Calculated properties

We ran r²SCAN on ZrNbGa6 in P4/mmm, tetragonal and found that its E_f is -0.43 eV/atom.

When FeSi(110) on top of AgGaTe2(110) is calculated with r2SCAN+rVV10, the work of separation is 1.70 J m-2, the smallest cross-interface atomic separation is 2.39 Å and the interfacial dipole energy is 0.781 eV.

When Sr3MgO in Pm-3m is calculated with r2SCAN+rVV10 (remark: the magnetic order is undecided), the magnetization M is 0.07 μB/atom.

We ran r2SCAN+rVV10 with HSE06 band edges on 1L-InOBr/1L-BiOBr (remark: this method failed a lab check: barrier for holes) and found that its valence band lineup (BiOBr measured from InOBr) is 0.0322 eV.